First-principles data

Compound & Symmetry & System & Theory & Result \\
\hline
ordered Mg$_{0.25}$Zn$_{0.75}$Pd & P4/mmm & - & HSE06 & E$_{form}$ -0.8 eV per atom \\
Ir$_9$MoV$_2$ & P4/mmm & - & HSEsol & theoretical band gap 0.0 eV \\
AgAlIn$_2$La & I$\bar{4}$m2 & - & PBEsol+D3 & E$_{form}$ -0.4 eV per atom \\
AlRh & C2/m & on the lattice of AlCu & r²SCAN & mean density of states in a window of roughly ±0.2 eV centred on E$_F$ 0.473 states/eV per atom \\